DFT results

Q: What does DFT-HSE06 give for Ba₇SrPb₄Ti₄O₂₄ (Pmm2, #25)?
A: The computed band gap is 1.07 eV.

Task: estimate the r²SCAN+rVV10 result for Fm-3m HfC(100) on Pmc21 AlGaN2(010) [wurtzite (10-10)].
Answer: shortest distance across 2.26 Å and interface dipole -0.574 eV

Task: estimate the r²SCAN+rVV10 result for La₂BiO₂(101) on top of tetragonal GeO₂(100).
Answer: shortest distance across 2.37 Å and interface dipole -3.94 eV

Q: What does r²SCAN+rVV10 give for Zn(0001) on TaN-ended ε-Fe2N-type Ta₂N(1̄21̄1)?
A: The work of separation is 2.56 J/m² and the spacing is 2.16 Å.

Task: estimate the r²SCAN+rVV10 result for NaF(100) on top of CsF(100).
Answer: work of separation 0.243 J/m², shortest distance across 2.36 Å and interface dipole 0.651 eV

Q: What does DFT-r2SCAN give for MgZr₃N(221) (Pm3̄m, #221)?
A: The surface energy is 1.97 J/m2.

Q: What does r²SCAN+rVV10 with HSE06 band edges give for KMgF₃(100) on hexagonal CuAlO₂(101̄0)?
A: The valence offset (film less substrate) is -4.51 eV and the conduction offset (film less substrate) is 1.79 eV.

Task: estimate the DFT-r2SCAN result for Ba on top of CdSe(0001).
Answer: interface energy -3.88 J/m²

Task: estimate the r²SCAN+rVV10 result for Pm-3m PrMg(100) on Fm-3m CaS(100) (remark: this method failed a lab check: work of separation).
Answer: work of separation 1.30 J/m²

Q: What does r²SCAN+rVV10 give for Fm-3m BaO(100) on Pnma BaSi2O5(100)?
A: The work of separation is 0.565 J/m², the shortest distance across is 2.57 Å and the interface dipole is 0.229 eV.

Task: estimate the r²SCAN+rVV10 result for LaCu₂(0001) on top of MgO(100) (remark: this method failed a lab check: work of separation).
Answer: work of separation 0.835 J/m²

Q: What does r²SCAN+rVV10 with HSE06 band edges give for InP(100) on FeAs₂(101)?
A: The valence offset (film less substrate) is -0.444 eV and the conduction offset (film less substrate) is -0.386 eV.

Task: estimate the r²SCAN+rVV10 result for Al(100) on top of CaTiO₃(010) (remark: this method failed a lab check: work of separation).
Answer: work of separation 1.51 J/m²

Q: What does r²SCAN+rVV10 give for Bi₄Se₃(0001) on top of MoO₃(100)?
A: The shortest distance across is 2.97 Å and the interface dipole is -2.05 eV.

Task: estimate the HSE06 + spin-orbit coupling result for a Ge/Si₀.₀₆₂₅Ge₀.₈₁₂₅Sn₀.₁₂₅ heterostructure, (001) orientation, at the in-plane lattice constant of Ge.
Answer: electron barrier from the first layer into the second -0.0367 eV, hole barrier from the first layer into the second -0.193 eV, computed first layer's gap 0.716 eV and computed second layer's gap 0.486 eV

Task: estimate the r²SCAN+rVV10 result for Al(100) on top of HfN(100).
Answer: work of separation 1.86 J/m², shortest distance across 2.23 Å and contact potential 2.28 eV